Computed values

Formula & Symmetry & Theory & Remark & Result \\
\hline
SrAu₈Zn₄ & I4/mmm, #139 & r²SCAN & metallic, and in good metals electrons carry most of the heat & bulk over shear modulus 6.58; longitudinal sound speed 3.12 km/s; transverse sound speed 1.11 km/s; mean sound speed 1.26 km/s; Debye temperature 144 K; minimum lattice thermal conductivity 0.44 W/(m K) \\
Sc₅Se₆ & C2/m, #12 & r²SCAN & - & interband ε2 (0.5 eV) 16; interband ε2 (0.75 eV) 16; interband ε2 (1 eV) 5.0; interband ε2 (1.25 eV) 2.4; interband ε2 (1.5 eV) 1.7; interband ε2 (2 eV) 1.3 \\
C₁₅H₁₄Cl₂FNO₃ & P1̄, #2 & r²SCAN + SOC & - & valence spin splitting 0.00 meV; valence spin splitting coefficient α 0.00 eV Å; conduction spin splitting 0.00 meV; conduction spin splitting coefficient α 0.00 eV Å \\
Y₂Pt₄AuSi₃ & P4̄m2, #115 & r²SCAN & - & mean Bader charge (Y) 1.87 e; mean Bader charge (Pt) -1.50 e; mean Bader charge (Au) -0.54 e; mean Bader charge (Si) 0.93 e \\
KTi₂Cl₆ & C2/m, #12 & r²SCAN+U+rVV10 & - & Curie Weiss temperature 486 K \\
MgTa₄Ir₅ & P4/mmm, #123 & r²SCAN & - & bulk modulus 239 GPa \\
L21 ErCu₂In & - & r²SCAN & metallic, and in good metals electrons carry most of the heat & bulk over shear modulus 2.13; longitudinal sound speed 4.07 km/s; transverse sound speed 2.19 km/s; mean sound speed 2.44 km/s; Debye temperature 280 K; minimum lattice thermal conductivity 0.70 W/(m K) \\
NbO₂ & P2₁/c, #14 & r²SCAN & - & elastic constant (C11) 368 GPa; elastic constant (C12) 136 GPa; elastic constant (C13) 173 GPa; elastic constant (C22) 360 GPa; elastic constant (C23) 186 GPa; elastic constant (C33) 364 GPa \\
Ta2Si2O8(SO4) & Cc & r²SCAN & - & mean Bader basin volume (Ta) 9.1 Å³; mean Bader basin volume (Si) 2.8 Å³; mean Bader basin volume (S) 3.4 Å³; mean Bader basin volume (O) 16.8 Å³ \\
CaCoC2 & Cc & r²SCAN & - & plasma frequency 0.44 eV; rms Fermi velocity 1.32 ×10⁵ m/s; resistivity times mean free path 361 ×10⁻¹⁶ Ω m²; lowest plasma frequency 0.37 eV; highest plasma frequency 0.54 eV; resistivity times mean free path along best axis 253 ×10⁻¹⁶ Ω m² \\
Rb₃Y₂SbTe₆ & C2/m, #12 & HSE06 & - & calculated least direct gap 2.58 eV; calculated band gap with spin-orbit coupling 2.33 eV; calculated least direct gap with spin-orbit coupling 2.38 eV \\
wurtzite CoO & P6₃mc, #186 & r²SCAN+U & - & elastic constant (C11) 193 GPa; elastic constant (C12) 125 GPa; elastic constant (C13) 113 GPa; elastic constant (C33) 213 GPa; elastic constant (C44) 30.0 GPa \\
Cu2TeBr & P4mm & r²SCAN+rVV10 & - & formation energy -0.2 eV/atom \\
CsTlRe2O8 & P-3m1 & r²SCAN+rVV10 & - & volume 24 Å³/atom \\
Ni₂ZnSi₂ & P3̄m1, #164 & r²SCAN & - & interband ε2 (3 eV) 13; interband ε2 (5 eV) 12 \\
C₂₀H₁₄F₄O₄ & P1̄, #2 & r²SCAN+rVV10 shifted to the HSE06 gap & - & refractive index at 589 nm (at 31° from a) 1.49; refractive index at 589 nm (at 39° from c) 1.82; refractive index at 589 nm (at 26° from b) 2.11 \\
Sc₂NiZn & P4/mmm, #123 & r²SCAN & - & states at the Fermi level per eV per atom of its element (Sc 3d) 0.65; states at the Fermi level per eV per atom of its element (Ni 3d) 0.40; states at the Fermi level per eV per atom of its element (Zn 3d) 0.013 \\
Ba₆AgBi₂I₃ & C2/m, #12 & r²SCAN+rVV10 & - & field gradient Vzz (Ag) 12.6 ×10²¹ V/m²; field gradient's asymmetry (Ag) 0.69; field gradient Vzz (Bi) 7.87 ×10²¹ V/m²; field gradient's asymmetry (Bi) 0.91; quadrupole coupling size (Bi) 80.3 MHz; highest NQR line (Bi) 12.4 MHz \\
Ba₂Pt(OH)₈ & Pbca, #61 & r²SCAN & - & mean electron effective mass 1.60 m_e \\
Fe₂OF₂ & C2/c, #15 & HSE06 & - & calculated band gap 2.7 eV \\
Mo3Te2S4 & P3m1 & r²SCAN+rVV10 & - & electrons per atom (filled shells, Mo 4d) 5.2; band centre from the Fermi level (filled shells, Mo 4d) -3.66 eV; electrons per atom (filled shells, Te 5s) 1.8; band centre from the Fermi level (filled shells, Te 5s) -11.64 eV; electrons per atom (filled shells, Te 5p) 4.0; band centre from the Fermi level (filled shells, Te 5p) -3.61 eV \\
C₁₂H₁₀Cl₂HgN₄ & P1̄, #2 & r²SCAN+rVV10 & - & bulk over shear modulus 2.69; longitudinal sound speed 2.98 km/s; transverse sound speed 1.49 km/s; mean sound speed 1.67 km/s; Debye temperature 221 K; minimum lattice thermal conductivity 0.66 W/(m K) \\
K₂NdTmS₄ & P2/m, #10 & HSE06 & 4f levels left out & calculated band gap 3.1 eV \\
Ti₃TeO₈ & P1, #1 & r²SCAN & - & nearest neighbours (Ti–O) 1.77 Å; nearest neighbours (Te–O) 1.88 Å \\
CsPdAlF₆ & Pnma, #62 & r²SCAN & - & electron density of states mass 31 m_e; effective density of conduction states at 300 K 4.4e+21 per cm³; distance to the next conduction band of its spin 0.00 eV; hole mass 7.5 m_e; hole density of states mass 14 m_e; effective density of valence states at 300 K 1.3e+21 per cm³ \\
Cs4Cl3F & Cmmm & r²SCAN+rVV10 & - & electron density of states mass 0.42 m_e; effective density of conduction states at 300 K 6.8e+18 per cm³; distance to the next conduction band 0.17 eV; hole mass 10 m_e; hole density of states mass 11 m_e; effective density of valence states at 300 K 9e+20 per cm³ \\
Li₄Ni₇O₁₄ & P1̄, #2 & r²SCAN+U & - & mean Bader basin volume (Li) 3.0 Å³; mean Bader basin volume (Ni) 7.1 Å³; mean Bader basin volume (O) 12.1 Å³ \\
Cs2TiF6 & P-3m1 & r²SCAN & - & elastic constant (C11) 49.0 GPa; elastic constant (C12) 21.4 GPa; elastic constant (C13) 16.4 GPa; elastic constant (C33) 31.8 GPa; elastic constant (C44) 12.8 GPa; elastic constant (C14) -4.3 GPa \\
C₄H₅N₃O₂ & P2₁/c, #14 & r²SCAN+rVV10 & - & mean Bader charge (C) 1.07 e; mean Bader charge (H) 0.19 e; mean Bader charge (O) -1.18 e; mean Bader charge (N) -0.94 e \\
Cs₂AgCl₇ & I4/mmm, #139 & r²SCAN+rVV10 & - & bulk modulus 19 GPa \\
WF₅ & C2/c, #15 & r²SCAN+U+rVV10 & - & volume 14 Å³/atom \\
KPbBiCl₆ & P3̄1c, #163 & r²SCAN+rVV10 & - & nearest neighbours (Bi–Cl) 2.72 Å; nearest neighbours (Pb–Cl) 2.89 Å; nearest neighbours (K–Cl) 3.10 Å \\